Simulation summary

SevenNet-0 (machine-learned potential) predicts that a (010)-oriented ordered Ge0.5Si0.5O2 surface (Cmmm, No. 65) (12.4 Å film) has a surface energy of 0.91 J/m².
PBE gives the (0001) surface of MnZn3 (P63/mmc) (8.7 Å film) a surface energy of 0.98 J/m².
LDA predicts that a sheet of HfZrSe4 (C2/m) (2 layers) has an electron affinity of 5.44 eV.
PBEsol gives the (100) face of nickel iridium silicide (NiIrSi2) (Pmn2_1, No. 31) (6.9 Å film) a density of states within about 0.2 eV of the Fermi level of 0.552 states/eV per atom.
PBE gives Mg2PdAg intermetallic (P4/mmm, No. 123) a lattice constant a of 3.242 Å and a lattice constant c of 6.624 Å.
PET-OMAD-S (machine-learned potential) gives Hf3W3C2N4 (P321) a bulk modulus of 289 GPa.
LDA predicts that a (100)-oriented ordered Si1.5Ge0.5C surface (Imm2, No. 44) (4.9 Å film) has a work function of 5.23 eV.
PBEsol gives a Zn substitutional on In in damiaoite (In2Pt) (1 in 16) a substitution energy of 0.43 eV.
PBE+D3(BJ) gives an ultrathin sheet of AsSbSe2Te (R3m, No. 160) (1 layer) a mean distance to the nearest neighbour of 2.772 Å, a height between the outermost atoms of 6.970 Å and a lattice constant a of 3.955 Å.
PBE predicts that the (100) surface of C54 TiSi2 (Fddd) (5.9 Å film) has a density of states within about 0.2 eV of the Fermi level of 0.708 states/eV per atom.
GLLB-SC gives the (100) surface of Ge4Si (C2/m) (17.2 Å film, hydrogen-capped) a calculated band gap of 1.13 eV. When bulk Ge0.8Si0.2 (alloy, Fd-3m) is measured, the band gap is 0.86 eV (single crystal).
SevenNet-l3i5+D3(BJ) (machine-learned potential) predicts that BaCa3Zr4O12 (P-42m) has a formation energy of -3.26 eV per atom.
BLYP gives the (010) face of magnesium silicide (MgSi) (P-1, No. 2) (17.3 Å film) a calculated band gap of 0.00 eV.
PBE+D3(BJ) predicts that Br substituting for Se (next to 3 Sn) in SnZnSe2 (R3m) (1 in 14) (remark: doubtful: the moment doesn't fit the electron count, so bands are partly filled on this k-mesh) has a net spin moment of the cell of 0.556 μB and a largest spin moment on one atom of 0.036 μB.
PBE gives the (11-20) surface of PtCoOSe (R3m) (9.4 Å film) a density of states within about 0.2 eV of the Fermi level of 0.643 states/eV per atom.
r2SCAN predicts that the (010) face of Ta2WMo2 intermetallic (Fmmm, No. 69) (6.9 Å film) (remark: doubtful: it includes the strain energy of another functional's geometry) has a surface energy of 2.99 J/m².
PBE+D3(BJ) predicts that a (10-10)-oriented wurtzite gallium(III) phosphide surface (13.4 Å film) has an ionization potential of 5.24 eV. Experimentally, GaP (F-43m) has an ionisation energy of 6.01 eV.
PBE predicts that Li4PCl (R-3m, No. 166) (remark: doubtful: it includes the strain energy of another functional's geometry) has a formation energy of -0.98 eV per atom.
optB88-vdW gives a neutral vacant O site (next to 1 Al and 2 Si) in Al2Ga2SiO8 (C2/m, No. 12) (39-atom cell, from the pure elements) (remark: doubtful: it includes the strain energy of another functional's geometry) a formation energy of 6.19 eV.
PBE+D3 gives the (11-20) face of gallium aluminum phosphide (Ga2AlP3) (P3m1, No. 156) (5.8 Å film) (remark: doubtful: it includes the strain energy of another functional's geometry) a surface energy of 1.07 J/m².
HSE03 predicts that CdZnO2 (P3m1) has a calculated widest gap near the Fermi level of 1.030 eV and a calculated gap between filled and empty levels of 1.030 eV.
PBE gives BaCdOSe (Pm) a density of 5.725 g/cm³, a mean distance to the nearest neighbour of 2.443 Å, a lattice constant a of 7.191 Å, a lattice constant b of 3.922 Å, a lattice constant c of 14.25 Å and a β of the conventional cell of 95.56 °.
PW91 predicts that the (11-20) surface of In2CO (P3m1) (5.5 Å film) has a density of states within about 0.2 eV of the Fermi level of 0.356 states/eV per atom.
AM05 gives the (110) face of SrAg2 intermetallic (Imma, No. 74) (4.1 Å film) (remark: doubtful: it includes the strain energy of another functional's geometry) a surface energy of 0.89 J/m².